Task: estimate the DFT-PBEsol result for tetragonal MgCd₄Te₅ (space group I4̄, tetragonal).
Answer: density 5.431 g/cm³, mean distance to the nearest neighbour 2.798 Å, lattice constant a 10.24 Å, lattice constant c 6.479 Å and mean distance from Cd to its 4 nearest neighbours 2.810 Å

Task: estimate the DFT-PBEsol result for tetragonal SrMgSb (space group I4/mmm, tetragonal) (remark: without LO-TO splitting).
Answer: highest zone-center phonon 226 cm⁻¹

Q: What does rVV10 give for monoclinic MgThI₄Br₂ (space group C2/m, monoclinic)?
A: The formation energy is -1.62 eV per atom.

Task: estimate the DFT-PBEsol result for orthorhombic Ga₄AlP₅ (space group Imm2, orthorhombic).
Answer: volume 20.2 Å³ per atom